Calculated properties

Crystal & Space group & Case & Theory & Result \\
\hline
Mg3HgTe4 & P-43m & Ni on Mg's site, in the growth that favours it most & r²SCAN+rVV10 with HSE06 band edges & formation energy with Fermi level at valence band top (charge +3) 1.13 eV; formation energy with Fermi level at valence band top (charge +2) 0.97 eV; formation energy with Fermi level at valence band top (charge +1) 0.63 eV; formation energy with Fermi level at valence band top (charge 0) 0.91 eV; formation energy with Fermi level at valence band top (charge -1) 2.46 eV; formation energy with Fermi level at valence band top (charge -2) 4.95 eV \\
ReBr$_{3}$ (rhenium tribromide) & R$\bar{3}$m & - & r²SCAN+rVV10 & layer electron affinity 5.16 eV; layer thickness between outermost nuclei 7.26 Å; layer strain when freed -0.5 %; layer spacing in the crystal 7.28 Å; shortest contact between layers 3.73 Å \\